Calculated properties

## monoclinic niobium vanadium selenide Nb2VSe4(010) surface (C2/m, #12), 5.2 Å thick film
r2SCAN results
remark: not the ground state; doubtful
work function: 4.83 eV

## Ta-Nb-Rh compound Ta3Nb4Rh, (110)-oriented slab, thickness ≈ 9 Å, Zr substituted for the outermost Nb
PBEsol results
work function: 4.28 eV

## rhombohedral Co-Ag-Sn compound Co2AgSn4(10-11) surface (R-3m, #166), 7.1 Å thick film
LDA results
work function: 4.42 eV

## orthorhombic Sc-Zr compound ScZr7(010) surface (Immm, #71), 9.8 Å thick film
N12 results
work function: 3.21 eV

## cubic Pt-Ag compound PtAg3(311) surface (Pm-3m, #221), 7.3 Å thick film
optB88-vdW results
work function: 4.77 eV

## tetragonal Mn-Co-Al compound Mn2CoAl(110) surface (P4mm, #99), 6.0 Å thick film
PBEsol results
remark: doubtful
work function: 4.92 eV

## monoclinic Co-Pd-Ni compound Co2Pd3Ni4(110) surface (C2/m, #12), 10.2 Å thick film
PBEsol results
work function: 4.73 eV

## tetragonal tantalum aluminum silicide Ta4AlSi(100) surface (I422, #97), 12.4 Å thick film
LDA results
work function: 3.79 eV

## tetragonal Sc-Co-Pd compound Sc3Co2Pd(110) surface (P4/mmm, #123), 8.9 Å thick film
r2SCAN results
work function: 3.96 eV

## hexagonal Nb-Ni compound NbNi2(10-10) surface (P6_3/mmc, #194), 4.1 Å thick film
PBEsol results
work function: 4.29 eV

## tetragonal Ta-V-Mo compound Ta5VMo4(110) surface (P4/mmm, #123), 9.0 Å thick film
vdW-DF3-opt2 results
work function: 4.84 eV

## PtBi2Se (R-3m), (11-20) surface, 5.9 Å film
PBEsol results
work function: 4.48 eV